Calculated properties

AuGaGeSe₄ (C2, no. 5); r²SCAN; V/N 25.0 Å³ per atom
Pd2AgCuIn (R3m); r²SCAN; V/N 16.1 Å³ per atom